Computed values

* Sn₃GeO₈ (space group Cmmm), neutral tin vacancy (site 2 of 2), 24 atoms per supercell: AM05 net spin moment of the cell 3.998 μB, largest spin moment on one atom 0.561 μB
* SnGe3Si2N8 (space group Pm), neutral N vacancy (site 4 of 8), 28-atom cell: DFT (PBE) (remark: doubtful) net spin moment of the cell 0.499 μB, largest spin moment on one atom 0.104 μB